DFT results

Q: What does PBE+D3(BJ) give for VSnS4 (P3m1) (-1.5% biaxial strain in the (0001) plane)?
A: The strain normal to the (0001) plane is 0.925 %.

Task: estimate the PBE+D3(BJ) result for 1T-HfS₂ (+0.8% biaxial strain in the (0001) plane).
Answer: strain normal to the (0001) plane -0.307 %

Task: estimate the PBEsol result for hexagonal-diamond Ge (+1.5% biaxial strain in the (0001) plane).
Answer: strain normal to the (0001) plane -0.454 %

Q: What does PBEsol give for Cu2CdSnO4 (P-3m1) (-0.75% biaxial strain in the (0001) plane)?
A: The strain normal to the (0001) plane is 0.570 %.

Q: What does rVV10 give for Sn₄C₉Si₃ (P3m1, #156) (+2.4% biaxial strain in the (0001) plane)?
A: The strain normal to the (0001) plane is -0.348 %.

Q: What does PBE give for ordered MnSe₀.₅Te₀.₅ (P6̄m2, #187) (+2.4% biaxial strain in the (0001) plane)?
A: The strain normal to the (0001) plane is -1.888 %.

Q: What does PBE give for FeCr₃O₆ (R3, #146) (-2% biaxial strain in the (0001) plane)?
A: The strain normal to the (0001) plane is 2.120 %.

Task: estimate the PBE+D3(BJ) result for MoSTe (P3̄m1, #164) (+0.8% biaxial strain in the (0001) plane).
Answer: strain normal to the (0001) plane -0.309 %